Crystal & Space group & Theory & Result \\
\hline
tetragonal antimony (Sb) & I4$_{1}$/amd & r²SCAN+rVV10 & Fermi-level DOS projected onto Sb 5s orbitals (per eV per Sb atom) 0.061; Fermi-level DOS projected onto Sb 5p orbitals (per eV per Sb atom) 0.43 \\
orthorhombic Nb$_{2}$MnRh$_{3}$ & Cmmm & DFT (r2SCAN) & Fermi-level DOS projected onto Nb 4d orbitals (per eV per Nb atom) 0.67; Fermi-level DOS projected onto Mn 3d orbitals (per eV per Mn atom) 0.44; Fermi-level DOS projected onto Rh 4d orbitals (per eV per Rh atom) 0.33 \\
tetragonal SrCd$_{2}$Ge$_{2}$ & I4/mmm & DFT (r2SCAN) & Fermi-level DOS projected onto Sr 4d orbitals (per eV per Sr atom) 0.55; Fermi-level DOS projected onto Cd 4d orbitals (per eV per Cd atom) 0.013; Fermi-level DOS projected onto Ge 4s orbitals (per eV per Ge atom) 0.11; Fermi-level DOS projected onto Ge 4p orbitals (per eV per Ge atom) 0.39 \\
MnCuAl2 & P4/mmm & DFT (r2SCAN) & Fermi-level DOS projected onto Mn 3d orbitals (per eV per Mn atom) 0.55; Fermi-level DOS projected onto Cu 3d orbitals (per eV per Cu atom) 0.055; Fermi-level DOS projected onto Al 3p orbitals (per eV per Al atom) 0.20 \\
WFeSi & Pnma & DFT (r2SCAN) & Fermi-level DOS projected onto W 5d orbitals (per eV per W atom) 0.86; Fermi-level DOS projected onto Fe 3d orbitals (per eV per Fe atom) 0.97; Fermi-level DOS projected onto Si 3p orbitals (per eV per Si atom) 0.10 \\
monoclinic BaAgRu$_{2}$O$_{8}$ & C2/m & DFT (r2SCAN) & Fermi-level DOS projected onto Ag 4d orbitals (per eV per Ag atom) 0.50; Fermi-level DOS projected onto Ba 5d orbitals (per eV per Ba atom) 0.071; Fermi-level DOS projected onto Ru 4d orbitals (per eV per Ru atom) 0.87; Fermi-level DOS projected onto O 2p orbitals (per eV per O atom) 0.36 \\
orthorhombic Nb$_{4}$Al & Fmmm & DFT (r2SCAN) & Fermi-level DOS projected onto Nb 4d orbitals (per eV per Nb atom) 0.85; Fermi-level DOS projected onto Al 3p orbitals (per eV per Al atom) 0.24 \\
AcRu2B2 & Fddd & DFT (r2SCAN) & Fermi-level DOS projected onto Ac 6d orbitals (per eV per Ac atom) 0.28; Fermi-level DOS projected onto Ac 5f orbitals (per eV per Ac atom) 0.098; Fermi-level DOS projected onto Ru 4d orbitals (per eV per Ru atom) 0.55; Fermi-level DOS projected onto B 2p orbitals (per eV per B atom) 0.21 \\
hexagonal Ca$_{2}$MgIn$_{6}$ & P6/mmm & DFT (r2SCAN) & Fermi-level DOS projected onto Ca 3d orbitals (per eV per Ca atom) 0.37; Fermi-level DOS projected onto In 5s orbitals (per eV per In atom) 0.080; Fermi-level DOS projected onto In 5p orbitals (per eV per In atom) 0.34 \\
tetragonal LaRhCuSn$_{2}$ & P4/nmm & DFT (r2SCAN) & Fermi-level DOS projected onto La 5d orbitals (per eV per La atom) 0.75; Fermi-level DOS projected onto La 4f orbitals (per eV per La atom) 0.093; Fermi-level DOS projected onto Rh 4d orbitals (per eV per Rh atom) 0.56; Fermi-level DOS projected onto Cu 3d orbitals (per eV per Cu atom) 0.084; Fermi-level DOS projected onto Sn 5s orbitals (per eV per Sn atom) 0.039; Fermi-level DOS projected onto Sn 5p orbitals (per eV per Sn atom) 0.31 \\
SrMgAgSi2 & I-4m2 & DFT (r2SCAN) & Fermi-level DOS projected onto Sr 4d orbitals (per eV per Sr atom) 0.18; Fermi-level DOS projected onto Ag 4d orbitals (per eV per Ag atom) 0.053; Fermi-level DOS projected onto Si 3p orbitals (per eV per Si atom) 0.32 \\
Sc5PtAg4 & P4/mmm & DFT (r2SCAN) & Fermi-level DOS projected onto Sc 3d orbitals (per eV per Sc atom) 0.83; Fermi-level DOS projected onto Pt 5d orbitals (per eV per Pt atom) 0.20; Fermi-level DOS projected onto Ag 4d orbitals (per eV per Ag atom) 0.065 \\
orthorhombic ThNiSi$_{3}$ & Cmmm & DFT (r2SCAN) & Fermi-level DOS projected onto Th 6d orbitals (per eV per Th atom) 0.31; Fermi-level DOS projected onto Th 5f orbitals (per eV per Th atom) 0.28; Fermi-level DOS projected onto Ni 3d orbitals (per eV per Ni atom) 0.21; Fermi-level DOS projected onto Si 3p orbitals (per eV per Si atom) 0.16 \\
tetragonal Ag$_{2}$Au$_{9}$Sn & P4/mmm & DFT (r2SCAN) & Fermi-level DOS projected onto Ag 4d orbitals (per eV per Ag atom) 0.043; Fermi-level DOS projected onto Au 5d orbitals (per eV per Au atom) 0.11; Fermi-level DOS projected onto Sn 5s orbitals (per eV per Sn atom) 0.15; Fermi-level DOS projected onto Sn 5p orbitals (per eV per Sn atom) 0.62 \\
orthorhombic Sc$_{5}$ZrGa$_{6}$ & Cmmm & DFT (r2SCAN) & Fermi-level DOS projected onto Sc 3d orbitals (per eV per Sc atom) 0.71; Fermi-level DOS projected onto Zr 4d orbitals (per eV per Zr atom) 0.95; Fermi-level DOS projected onto Ga 4s orbitals (per eV per Ga atom) 0.059; Fermi-level DOS projected onto Ga 4p orbitals (per eV per Ga atom) 0.15 \\
hexagonal Ti$_{3}$MnRh$_{2}$Ga$_{3}$ & P$\bar{6}$2m & DFT (r2SCAN) & Fermi-level DOS projected onto Ti 3d orbitals (per eV per Ti atom) 0.63; Fermi-level DOS projected onto Mn 3d orbitals (per eV per Mn atom) 0.39; Fermi-level DOS projected onto Rh 4d orbitals (per eV per Rh atom) 0.50; Fermi-level DOS projected onto Ga 4s orbitals (per eV per Ga atom) 0.014; Fermi-level DOS projected onto Ga 4p orbitals (per eV per Ga atom) 0.30 \\
tetragonal CeFeSi & P4/nmm & DFT (r2SCAN) & Fermi-level DOS projected onto Ce 5d orbitals (per eV per Ce atom) 0.59; Fermi-level DOS projected onto Ce 4f orbitals (per eV per Ce atom) 1.21; Fermi-level DOS projected onto Fe 3d orbitals (per eV per Fe atom) 0.59; Fermi-level DOS projected onto Si 3p orbitals (per eV per Si atom) 0.19 \\
hexagonal Nb$_{2}$RuAl$_{3}$ & P6$_{3}$/mmc & DFT (r2SCAN) & Fermi-level DOS projected onto Nb 4d orbitals (per eV per Nb atom) 1.06; Fermi-level DOS projected onto Ru 4d orbitals (per eV per Ru atom) 0.93; Fermi-level DOS projected onto Al 3p orbitals (per eV per Al atom) 0.19 \\
cubic HfRhPdIn & F$\bar{4}$3m & DFT (r2SCAN) & Fermi-level DOS projected onto Hf 5d orbitals (per eV per Hf atom) 0.62; Fermi-level DOS projected onto Rh 4d orbitals (per eV per Rh atom) 0.67; Fermi-level DOS projected onto Pd 4d orbitals (per eV per Pd atom) 0.31; Fermi-level DOS projected onto In 5s orbitals (per eV per In atom) 0.039; Fermi-level DOS projected onto In 5p orbitals (per eV per In atom) 0.45 \\
TiP-type zirconium monoarsenide & - & DFT (r2SCAN) & Fermi-level DOS projected onto Zr 4d orbitals (per eV per Zr atom) 0.60; Fermi-level DOS projected onto As 4s orbitals (per eV per As atom) 0.003; Fermi-level DOS projected onto As 4p orbitals (per eV per As atom) 0.049 \\
monoclinic V$_{2}$FePt$_{2}$ & C2/m & DFT (r2SCAN) & Fermi-level DOS projected onto V 3d orbitals (per eV per V atom) 1.30; Fermi-level DOS projected onto Fe 3d orbitals (per eV per Fe atom) 0.68; Fermi-level DOS projected onto Pt 5d orbitals (per eV per Pt atom) 0.33 \\
tetragonal Ti$_{5}$MoZn$_{2}$ & I4/mmm & DFT (r2SCAN) & Fermi-level DOS projected onto Ti 3d orbitals (per eV per Ti atom) 1.03; Fermi-level DOS projected onto Mo 4d orbitals (per eV per Mo atom) 0.46; Fermi-level DOS projected onto Zn 3d orbitals (per eV per Zn atom) 0.021 \\
hexagonal MgRh$_{6}$Sb$_{4}$ & P$\bar{6}$m2 & DFT (r2SCAN) & Fermi-level DOS projected onto Rh 4d orbitals (per eV per Rh atom) 0.58; Fermi-level DOS projected onto Sb 5s orbitals (per eV per Sb atom) 0.046; Fermi-level DOS projected onto Sb 5p orbitals (per eV per Sb atom) 0.31 \\
tetragonal Sc$_{4}$Co$_{3}$Pd & P4/mmm & DFT (r2SCAN) & Fermi-level DOS projected onto Sc 3d orbitals (per eV per Sc atom) 0.33; Fermi-level DOS projected onto Co 3d orbitals (per eV per Co atom) 0.14; Fermi-level DOS projected onto Pd 4d orbitals (per eV per Pd atom) 0.069 \\
tetragonal Fe$_{3}$Rh$_{12}$Zn & P4/mmm & DFT (r2SCAN) & Fermi-level DOS projected onto Fe 3d orbitals (per eV per Fe atom) 0.44; Fermi-level DOS projected onto Rh 4d orbitals (per eV per Rh atom) 0.83; Fermi-level DOS projected onto Zn 3d orbitals (per eV per Zn atom) 0.023 \\
monoclinic Zr$_{2}$Cr$_{4}$Ni$_{3}$C$_{3}$ & C2/c & DFT (r2SCAN) & Fermi-level DOS projected onto Zr 4d orbitals (per eV per Zr atom) 0.44; Fermi-level DOS projected onto Cr 3d orbitals (per eV per Cr atom) 0.83; Fermi-level DOS projected onto Ni 3d orbitals (per eV per Ni atom) 0.55; Fermi-level DOS projected onto C 2p orbitals (per eV per C atom) 0.14 \\
Tm3FeSi3 & C2/m & DFT (r2SCAN) & Fermi-level DOS projected onto Tm 5d orbitals (per eV per Tm atom) 0.58; Fermi-level DOS projected onto Fe 3d orbitals (per eV per Fe atom) 0.72; Fermi-level DOS projected onto Si 3p orbitals (per eV per Si atom) 0.16 \\
tetragonal Zr$_{4}$FeIr & I422 & DFT (r2SCAN) & Fermi-level DOS projected onto Zr 4d orbitals (per eV per Zr atom) 0.75; Fermi-level DOS projected onto Fe 3d orbitals (per eV per Fe atom) 0.68; Fermi-level DOS projected onto Ir 5d orbitals (per eV per Ir atom) 0.24 \\
monoclinic Pd$_{8}$SbP$_{2}$ & C2/m & DFT (r2SCAN) & Fermi-level DOS projected onto Pd 4d orbitals (per eV per Pd atom) 0.23; Fermi-level DOS projected onto Sb 5s orbitals (per eV per Sb atom) 0.069; Fermi-level DOS projected onto Sb 5p orbitals (per eV per Sb atom) 0.35; Fermi-level DOS projected onto P 3p orbitals (per eV per P atom) 0.38 \\
monoclinic ScHf$_{2}$ & C2/c & DFT (r2SCAN) & Fermi-level DOS projected onto Sc 3d orbitals (per eV per Sc atom) 0.75; Fermi-level DOS projected onto Hf 5d orbitals (per eV per Hf atom) 0.67 \\
ZnGaAl3 & P21/m & DFT (r2SCAN) & Fermi-level DOS projected onto Zn 3d orbitals (per eV per Zn atom) 0.015; Fermi-level DOS projected onto Ga 4s orbitals (per eV per Ga atom) 0.11; Fermi-level DOS projected onto Ga 4p orbitals (per eV per Ga atom) 0.31; Fermi-level DOS projected onto Al 3p orbitals (per eV per Al atom) 0.27 \\
tetragonal Ba$_{2}$RhPt$_{3}$Sb$_{4}$ & P$\bar{4}$m2 & DFT (r2SCAN) & Fermi-level DOS projected onto Ba 5d orbitals (per eV per Ba atom) 0.49; Fermi-level DOS projected onto Rh 4d orbitals (per eV per Rh atom) 1.05; Fermi-level DOS projected onto Pt 5d orbitals (per eV per Pt atom) 0.38; Fermi-level DOS projected onto Sb 5s orbitals (per eV per Sb atom) 0.077; Fermi-level DOS projected onto Sb 5p orbitals (per eV per Sb atom) 0.47 \\